Calculated properties

compound, space group, system, theory, density of states within about 0.4 eV of the Fermi level [states/eV per atom], energy relative to the unstrained cell [meV/atom], "mean in-plane stress, positive in tension [GPa]"
TiMo3Se4Te4, P3m1, +2% biaxial strain in the (0001) plane, PBE+D3(BJ), 0.311, 8.067, 2.943